DFT (PBEsol) predicts that Ag substituting for Ti in TiNbGe2 (space group Amm2) (25% Ag) has a length of lattice vector a of 8.154 Å, a b-axis lattice constant of 2.957 Å, a length of lattice vector c of 5.448 Å, a mean distance between the dopant and its 12 nearest neighbours of 2.877 Å and a lattice volume change on a per-atom basis of 1.455 %.
HSE06@PBE gives monoclinic AsIn₄P₃(010) surface (space group Cm) (6.3 Å thick) an electron affinity of 3.97 eV.
PBE+D3(BJ) gives Na2HgSn (space group F-43m) a density of electronic states g(E) within roughly 0.4 eV on either side of the Fermi level of 0.188 states/eV per atom.
DFT (PBE) gives the (100) surface of YNi2P2 (space group I4/mmm) (3.8 Å film) a density of electronic states g(E) within roughly 0.2 eV on either side of the Fermi level of 0.661 states/eV per atom.
DFT (PBE) gives a neutral Hf vacancy (site 5 of 5) in Hf9Zr (space group P-6m2) (40-atom cell, Zr-rich) (remark: doubtful: it includes the strain energy of another functional's geometry) a defect formation enthalpy ΔH_f of 2.04 eV.
DFT (r2SCAN) gives monoclinic Al₄MoTi(001) surface (space group C2/m) (12.1 Å thick) a surface formation energy of 1.78 J/m^2.
DFT-LDA gives trigonal GeSi₂Sn (space group P31m) a volume per atom of 23.1 Å³/atom.
HSEsol predicts that cubic tin(II) telluride(001) surface (19.2 Å thick) (remark: doubtful: the step to a band edge, which was taken from another method's bands, may not hold here) has a calculated lowest direct bandgap of 0.754 eV. As measured, bulk SnTe (NaCl type, Fm-3m) has a band gap of 0.3 eV.
RPBE gives tetragonal C₂TaTi (space group P4/mmm) a density of electronic states g(E) within roughly 0.4 eV on either side of the Fermi level of 0.269 states/eV per atom.
DFT (r2SCAN) predicts that rock-salt niobium monocarbide has a length of lattice vector a of 4.482 Å. Experimentally, it has a = 4.454 Å.
DFT (PBE) gives V_Si⁰ (next to 3 C and 1 Ge) in monoclinic C₂GeSi₃ (space group C2) (36 atoms per supercell) a calculated energy separation between the highest filled and lowest empty states of 0.118 eV.
DFT (PBE) predicts that the (001) surface of GeSiO4 (space group P21/c) (7.0 Å film) has a ⟨d_NN⟩ of 1.718 Å, a film thickness (nucleus to nucleus) of 6.627 Å and a shortest interatomic contact of 1.642 Å.